Calculated properties

bilayer of WSSe (S-W-Se from the bottom) in AbA BaB stacking, sites lettered from the bottom, anions in capitals / r²SCAN+rVV10 (remark: not checked against measurements) / electrostatic potential step (vacuum above minus below): 1368.5 mV / electron transfer from the lower layer to the upper: 1.96 ×10¹² cm⁻²
Ga-substituted SiGe (F-43m, 3.12% Ga occupancy on the Ge site, 7.3×10²⁰ cm⁻³), ordered alloy, periodic array of neutral dopants, at the undoped r2SCAN lattice, no spin-orbit coupling / LAK on r²SCAN geometries (remark: the same calculation in HSE06 missed its lab check) / optical effective mass (undoped host with as many holes in rigid bands): 0.334 m_e / unscreened plasma energy (undoped host with as many holes in rigid bands): 1.74 eV
aqueous [Au(CH3N5)(OH)(H2O)2]²⁺, square planar, singlet, ligand bound by 1 ring N, protonated at ring N; ligand, in any protonation state: 5-aminotetrazolate / ωB97M-V/SMD//B3LYP-D4 with no outer waters / Wiberg bond order from Au to the ligand's ring N: 0.48 / Wiberg bond order from Au to hydroxide: 0.61 / lowest Wiberg bond order from Au to water: 0.28 / highest Wiberg bond order from Au to water: 0.32
Nb-substituted 2H-MoS₂ (P63/mmc, 12.5% of the Mo sublattice, 2.3×10²¹ dopants/cm³), bulk layered crystal, periodic array of neutral dopants, at the undoped r2SCAN+rVV10 lattice, no spin-orbit coupling / HSE06 on r²SCAN+rVV10 geometries (remark: this method missed its lab check) / calculated change in the band gap on doping (between the host-like band edges): -0.215 eV
adsorbed CH₃C(N)NCH₂O on Cu(111) / optB88-vdW//rev-vdW-DF2 (remark: the same calculation in rev-vdW-DF2 missed its lab check) / formation energy (against CH4(g), NH3(g), H2O(g) and H2(g)): 4.49 eV
the gas-phase reaction Pb(OEt)2 → Pb(OH)(OEt) + C2H4 / r²SCAN-D4//PBE0-D3(BJ) (remark: not checked against measurements) / reaction enthalpy at 298 K: 60.5 kJ/mol
clean TiN (100) facet, reaction Ru(C6H6)(chd) → Ru(chd)* + C6H6* (Ru(C6H6)(chd) = (benzene)(1,3-cyclohexadiene)ruthenium) at a full inhibitor layer of aniline (bound by aniline → C6H6N* + ½ H2; 4.5 per nm²), less one molecule per cell,, 1.78 nm² cell, gas at 10 Pa / transition-state theory on rev-vdW-DF2//r²SCAN+rVV10 (remark: not checked against measurements; from a constrained structure, not a true saddle; its electronic state is in doubt; with estimated vibrations) / log10 of the rate constant of the reaction from the adsorbed state in s⁻¹ (250 °C): -18.3
antipolar orthorhombic (Pbca) HfO2 with Al on 12.5% of the cation sites and compensating vacancies on 3.12% of the O sites, stress-free, one quasi-random Hf28Al4O62 cell / GGA-PBEsol (remark: not checked against measurements; a more distorted form of the stress-free polar phase is lower) / energy relative to the polar Pca21 phase: -2.7 meV per formula unit
the reaction SiHN(C(CH3)(NCH3))(CH3)* → SiN(C(CH3)(NCH3))(CH3)* + H* on Ru(10-15) / optB88-vdW//rev-vdW-DF2 (remark: not checked against measurements) / reaction energy (each species adsorbed separately): -0.63 eV
Si-C bond breaking in the Si(OH)₃-CH₂SiH₃ model cluster for SiC or SiCO (etchant: HF, solvent: water), 2 further explicit waters, etchant at 1 mol/L, an alternative to the lowest path found, associative path / ωB97M-V/SMD//B3LYP-D4 (remark: this method missed its lab check) / Gibbs energy barrier at 25 °C (largest rise from the reactants or any minimum reached first): 166.6 kJ/mol
AlAu in #11, randomly distributed Al vacancies, 6.0 per 100 lattice sites, or 12% of the Al sites / GGA-PBEsol (remark: the perfect host distorts too; a cell changed shape, which a film might not allow) / root-mean-square displacement of the atoms from their lattice sites: 0.17 Å / largest principal strain against the perfect crystal at equal volume (in any cell, uncertain by up to 2 points): 4.7 %
bond scission of adsorbed Ti(C₂H₄)Br₃ that gives TiBr₃* and C₂H₄* on the Al-terminated (110) surface of Al₃Ti / harmonic transition-state theory on optB88-vdW//rev-vdW-DF2 (remark: the same calculation in rev-vdW-DF2 missed its lab check on barriers; the program warned about an electronic state) / log10 of the backward rate constant in s⁻¹ (300 °C, per site at unit coverages): 11.7
hydrogen in-diffusion at Rh(111), 1.8 H atoms/nm², from its most stable site on the surface to that up to 2.15 Å deep, no tunneling / r²SCAN+rVV10 + harmonic transition-state theory on rescaled rev-vdW-DF2 geometries and vibrations (remark: the slab may have a lower magnetic state) / log10 of the rate constant in s⁻¹ (200 °C): 4.1 / log10 of the rate constant in s⁻¹ (300 °C): 5.7 / log10 of the rate constant in s⁻¹ (400 °C): 6.8
a-Al₂O₃ with an OH site density of 7.2 sites/nm², reaction [C2H5O]* + Mo(NtBu)2(NMe2)2 → NMe2* + [C2H5O]Mo(NtBu)2(NMe2) (Mo(NtBu)2(NMe2)2 = bis(tert-butylimido)bis(dimethylamido)molybdenum) at a full inhibitor layer of ethanol (bound by EtOH + OH* → C2H5O* + H2O; 5.4 per nm²), 1.11 nm² cell, gas at 10 Pa / transition-state theory on ωB97M-V//r²SCAN+rVV10 (remark: not checked against measurements; crowded by its periodic images; from a constrained structure, not a true saddle; one patch of a glass that a learned potential made; the constraint may raise the top; the products lie above the transition state; the slab has a lower form; with estimated vibrations) / Arrhenius activation energy of the reaction from the adsorbed state (250 °C): 1.75 eV / log10 of the rate constant of the reaction from the adsorbed state in s⁻¹ (250 °C): -6.7
additional O atom in a-Ru₇₀Ta₃₀, mean over cells, most stable site half filled in equilibrium with ideal triplet O2 gas / r²SCAN (remark: not checked against measurements; a most stable site has a host atom moved to another place, and a lower one may have been missed; a learned potential made the glass) / log10 of the gas pressure in bar (25 °C): -83.5 / log10 of the gas pressure in bar (100 °C): -64.9 / log10 of the gas pressure in bar (400 °C): -31.9
H at an interstitial site in amorphous In-Ga-Zn oxide (In:Ga:Zn = 1:3:2 at. ratio), mean over 6 sites with 1 Ga + 1 Zn around the site, Fermi level at the conduction band minimum, against ½H2 / HSE (remark: a learned potential made the glass; not checked against measurements) / formation energy (charge -1, counting only the hydride at -1): 0.83 eV